DFT results

Calculations on In5P2As2Sb (Imm2) with r2SCAN (remark: without LO-TO splitting) yield a highest Γ-point phonon frequency of 315 cm⁻¹.

Calculations on GeSe2 (I4_1/amd) with AM05 (remark: without LO-TO splitting) yield a highest Γ-point phonon frequency of 160 cm⁻¹.

Calculations on NiMoO3 (R-3) (+2% biaxial strain parallel to (0001)) with PBEsol (remark: without LO-TO splitting) yield a highest Γ-point phonon frequency of 606 cm⁻¹.

Calculations on L12 HfPt3 (Pm-3m) with r2SCAN (remark: without LO-TO splitting) yield a highest Γ-point phonon frequency of 165 cm⁻¹.

Calculations on MnRh2Ga (Fm-3m) with HSE06 (remark: without LO-TO splitting) yield a highest Γ-point phonon frequency of 247 cm⁻¹.

With optB88-vdW, we obtain for Lu3GeSe2 (Immm) (remark: without LO-TO splitting) a highest Γ-point phonon frequency of 205 cm⁻¹.

With rVV10, we obtain for SbS2 (C2/m) (+0.5% biaxial strain parallel to (001)) (remark: without LO-TO splitting) a highest Γ-point phonon frequency of 441 cm⁻¹.

With PBEsol, we obtain for Ti2AgIn (P4/mmm) (remark: without LO-TO splitting) a highest Γ-point phonon frequency of 251 cm⁻¹.

Calculations on Ag2ScF5 (Immm) (under 6 GPa pressure) with r2SCAN+D3(BJ)-ATM (remark: without LO-TO splitting) yield a highest Γ-point phonon frequency of 563 cm⁻¹.

Calculations on Li2TiCl6 (R-3) (keeping the Li2HfCl6 lattice) with rev-vdW-DF2 (remark: without LO-TO splitting) yield a highest Γ-point phonon frequency of 368 cm⁻¹.

With PBEsol, we obtain for AlB2N2P (I-4m2) (remark: without LO-TO splitting) a highest Γ-point phonon frequency of 937 cm⁻¹.

Calculations on Pt3Pd2 (P-3m1) with SevenNet-l3i5 (machine-learned potential) (remark: without LO-TO splitting) yield a highest Γ-point phonon frequency of 168 cm⁻¹.

With r2SCAN, we obtain for Hf2AlC (R3m) (remark: without LO-TO splitting) a highest Γ-point phonon frequency of 603 cm⁻¹.

Calculations on SrPbLaTaO6 (Cm) with PBEsol (remark: without LO-TO splitting) yield a highest Γ-point phonon frequency of 759 cm⁻¹.

With r2SCAN, we obtain for NbCuNi6 (Cmmm) (-1% biaxial strain parallel to (001)) (remark: without LO-TO splitting) a highest Γ-point phonon frequency of 286 cm⁻¹.

With HISS, we obtain for Mg3HgS4 (Cmmm) (+3.6% shear deformation between [100] and [010]) (remark: without LO-TO splitting) a highest Γ-point phonon frequency of 327 cm⁻¹.